Simulation summary

formula  case  theory  remark  nuclear quadrupole coupling constant C_Q of ⁷¹Ga [MHz]
amorphous InGaZnO4 (cooled at 3 K/ps)  Ga atom (bonded to 4 O; 2.68 Å from the defect) at an O vacancy holding two H (charge +2; as one H on metal and a hydroxyl; the missing O was bonded to 3 In and 1 Zn; nearest metals In at 2.1 Å, In at 2.1 Å, In at 2.6 Å, Zn at 2.7 Å and Ga at 3.2 Å)  HSE06 on r2SCAN geometries  such values missed their lab check; a learned potential made the glass  20.0